Compound, Symmetry, System, Method, Density of states within about 0.4 eV of the Fermi energy [states/eV per atom]
LaPt4Ni, P-31m, "Ga substituting for Pt (6-fold site), 1 in 24", DFT (PBEsol), 0.753